DFT results

Crystal  Symmetry  System  Method  Remark  Result
Co(cyclo[CCHCHCHCH])/Co(0001)  -  -  optB88-vdW//rev-vdW-DF2  the same calculation in rev-vdW-DF2 missed its lab check  energy of formation from Co(s), CH₄(g) and H₂(g) 5.88 eV
rhombohedral yttrium oxide fluoride  R-3m  Mo-on-Y substitution  DFT-HSE06  a charge may not be stable; the carriers may be the host's own  minimum stable charge state -3 e
the gas-phase ion-pair formation e⁻ + WCl5(NCMe) → WCl4(NCMe)⁺ + Cl⁻ + e⁻  -  NCMe: acetonitrile  PBE0-D3(BJ)//ωB97X-D3(BJ)  not checked against measurements  thermochemical threshold at 0 K 6.38 eV
a-In–Ga–Zn–O with cation ratio In:Ga:Zn = 4:2:3  -  O atom (bonded to 1 In and 2 Ga; 2.87 Å from the defect) at an O vacancy (charge 0; the missing O was bonded to 1 In, 1 Ga and 2 Zn; nearest metals Ga at 1.7 Å, Zn at 1.9 Å, Zn at 2.0 Å, In at 2.9 Å and Ga at 3.2 Å)  LAK on r2SCAN geometries  such values missed their lab check; a learned potential made the glass  C_Q(¹⁷O) 4.60 MHz
baddeleyite-type hafnium(IV) oxide  -  Au-on-Hf substitution, M_tot = 1 μ_B at q = 0, M_tot = 0 μ_B at q = -1  DD-r2SCAN  one charge is never the lowest (negative U); such values missed their lab check  vertical PL energy, conduction band electron captured by the defect at q = 0 3.46 eV; vertical photoionization energy for electron emission from charge state -1 6.26 eV
(112) slab of tetragonal MoSi₂ with one Ga atom substituted at the Mo site 1.1 Å below its Si-terminated surface  -  Ga displaced from the lattice site after relaxation  rev-vdW-DF2  -  height of the gallium atom over the uppermost atoms of the pristine surface 1.18 Å; Ga displacement from the ideal lattice site 2.35 Å; shortest Ga–Si distance 2.57 Å; Bader net atomic charge Q(Ga) 0.22 e; maximum atomic displacement d_max in the host 0.46 Å
gas-phase dissociative ionization e⁻ + HfCpCl2 → HfCpCl⁺ + Cl + 2 e⁻  -  -  PBE0-D3(BJ)//ωB97X-D3(BJ)  not checked against measurements  thermochemical threshold at 0 K 11.67 eV
the reaction Ru(C2H5)Cp(CO)2* + O* → Ru(cyclo[CCHCHCHCH])(C2H5)(CO)2* + OH* on Ru(0001)  -  -  RPBE//rev-vdW-DF2  -  reaction barrier referenced to the separately adsorbed reactants 1.38 eV
silanol-terminated SiO₂ (α-cristobalite, (101) face) with 4.9 single ≡Si–OH sites per nm²  -  Mo atom (in CH3Cl3Mo; bonded to C and 3 Cl, and to O of the surface) of the adsorbed product of the step O-MoCl4* + AlMe3 → O-MoMeCl3* + AlMe2Cl (earlier: MoCl5 binds at O-H and loses Cl as HCl), adsorbate coverage of 0.61 per nm²  HSE06 ΔSCF on r2SCAN+rVV10 geometries  not checked against measurements; the product may have lower forms; about the mean of a spin-split line; functionals disagree widely; less sure for a transition metal in a compound  core-level Mo 3d5/2 binding-energy shift (relative to Mo bonded to 6 C in gaseous hexacarbonylmolybdenum) 3.80 eV
a-In-Zn-O (cation ratio In:Zn = 2:1)  -  O atom (bonded to 1 In and 2 Zn; 2.81 Å from the defect) at an O vacancy (charge +2; the missing O was bonded to 3 In and 1 Zn; nearest metals Zn at 1.9 Å, In at 2.3 Å, In at 2.6 Å, In at 2.7 Å and In at 3.2 Å)  LAK on r2SCAN geometries  such values missed their lab check; a learned potential made the glass  C_Q(¹⁷O) 5.60 MHz
gaseous IrOBr4  -  name: tetrabromooxoiridium  binary-encounter-Bethe (BEB) theory on Hartree-Fock orbitals with an ωB97M-V threshold  not checked against measurements; its ionization threshold is unsure; Hartree-Fock's electronic state may differ from DFT's  maximum total electron-impact ionization cross section 20.4 Å²; position of the maximum in the electron ionisation cross-section 68 eV
gas-phase EI fragmentation pathway NbO₂F + e⁻ → NbO₂ + F⁺ + 2e⁻  -  -  ωB97M-V//ωB97X-D3(BJ)  not checked against measurements  thermochemical threshold at 0 K 23.59 eV
silver at the Σ5 [001](210) symmetrical tilt grain boundary in fcc iridium  -  taking the place of iridium atoms, 1.21 solute atoms per square nanometre  DFT-r2SCAN  -  shortest Ag–Ir interatomic distance 2.86 Å; Bader charge qB of the Ag impurity 0.22 e; additional expansion perpendicular to the boundary plane vs. the clean boundary 0.03 Å
a-In–Ga–Zn–O with cation ratio In:Ga:Zn = 3:1:2  -  O atom (bonded to 1 In and 2 Ga; 3.96 Å from the defect) at an O vacancy holding one H (charge +1; as H on metal; the missing O was bonded to 3 In; nearest metals In at 2.1 Å, In at 2.2 Å, In at 2.6 Å, Zn at 3.3 Å and Zn at 3.5 Å)  DFT-r2SCAN  not checked against measurements; a learned potential made the glass; without the cell's charged background, about 0.2 eV higher per unit of positive charge; with the core hole its sign may differ  initial-state O 1s core-level shift (CLS) from the mean O binding energy in the defect-free film 0.54 eV; initial-state chemical shift of the O 1s XPS binding energy from the same atom's defect-free value -0.20 eV
ion-pair production in the gas phase (e + RhOCl₂ → RhCl₂⁺ + O⁻ + e)  -  -  CCSD(T)//ωB97X-D3(BJ)  not checked against measurements; some of this molecule's thresholds have a large triples correction; a ground state's spin is unsure  thermochemical threshold at 0 K 12.39 eV
4H-SiC  P63mc  vacancy of C next to interstitial H, in its lowest form at each charge  DFT-HSE06  not checked against measurements  lowest principal value of the force dipole tensor at defect charge q = 0 (positive when it dilates the crystal) -12.9 eV; P2 (q = 0), elastic dipole tensor eigenvalue with P1 ≤ P2 ≤ P3 (positive for expansion) 7.2 eV; largest eigenvalue of the defect force-dipole tensor at charge 0 (positive when the defect expands the lattice) 11.4 eV
the reaction AlCl2* → AlCl* + Cl* on Cu(111)  -  -  RPBE//rev-vdW-DF2  this method puts whole depositions too far uphill  ΔrE for separately adsorbed species 0.31 eV
TaH₂Cl₂⁺ + Cl + 2e⁻ channel in electron ionization of gaseous TaH₂Cl₃  -  -  ωB97M-V//ωB97X-D3(BJ)  not checked against measurements  thermochemical threshold at 0 K 11.85 eV
O(2×1)/Mo(110) with threefold-hollow adsorption at θ_O = 0.5  -  C atom (in CH3; bonded to 3 H, and to 3 Mo of the surface) of reacted GaMe3 (split into C2H6Ga (on O) and CH3 (on Mo)), adsorbate coverage of 0.89 per nm²  RPBE ΔSCF on r2SCAN+rVV10 geometries  its lab check passed, but had no case like this; other products may be lower  C 1s binding energy (referenced to the Fermi level, calibrated to one measured line) 283.85 eV
alpha-germanium  -  substitutional Te dopant, N_defect = 1e20 cm^-3, charge state +2, free-carrier scattering omitted  PBEsol (partly with r2SCAN force constants) + T-matrix and Boltzmann transport  the same calculation in r2SCAN missed its lab check on dopants that give free carriers; from a small supercell, whose images affect the defect strongly; the host's gap nearly or wholly closes in this functional  average phonon-defect scattering rate at 0.5 THz 0.025 ns⁻¹; average phonon-defect scattering rate at 1 THz 0.60 ns⁻¹; average phonon-defect scattering rate at 1.5 THz 11 ns⁻¹; average phonon-defect scattering rate at 2 THz 43 ns⁻¹; average phonon-defect scattering rate at 3 THz 24 ns⁻¹; average phonon-defect scattering rate at 4 THz 25 ns⁻¹
initially bare amorphous Al2O3, after adsorbing 14.4 HCl per nm²  -  1.11 nm² cell  r2SCAN+rVV10  a rebuilt layer, which a real surface needn't reach; one patch of a glass that a learned potential made  mean net Bader charge before modification, lifted surface Al atoms bonded to 3 added Cl atoms 2.58 e; mean net Bader charge after modification, lifted surface Al atoms bonded to 3 added Cl atoms 2.50 e; ⟨d(Al–O)⟩ before modification (unbroken back bonds, lifted surface Al bound to 3 added Cl) 1.761 Å; average post-modification Al–O bond distance over the unbroken backbonds of lifted surface Al coordinated to 3 added Cl 1.816 Å
aqueous-phase deprotonation reaction [Ru(C₃H₄N₂)(H₂O)₅]²⁺ → [Ru(C₃H₄N₂)(OH)(H₂O)₄]⁺ + H⁺  -  ligand, in any protonation state: pyrazole  r2SCAN-D4/SMD//B3LYP-D4 with 12 explicit outer waters  the same calculation in ωB97M-V/SMD missed its lab check; the method's mean absolute error on like measurements is 2.6 log units  pKa (25 °C) 5.1
adsorbed Al(CH₂CHCH₂)(N(CH₃)₂)2 on IrAl(110) (Al/Ir termination)  -  -  r2SCAN+rVV10//rev-vdW-DF2  the same calculation in rev-vdW-DF2 missed its lab check  surface binding energy of the adsorbate, Eb (negative if bound) -3.92 eV; formation energy ΔEf with respect to solid aluminum and gaseous CH₄, NH₃ and H₂ 3.65 eV
the gas-phase ion-pair formation e⁻ + Al(CF3)Cl2 → Al(CF3)Cl⁺ (rearranged) + Cl⁻ + e⁻  -  -  B2GP-PLYP-D3(BJ)//ωB97X-D3(BJ)  not checked against measurements  thermochemical threshold at 0 K 7.80 eV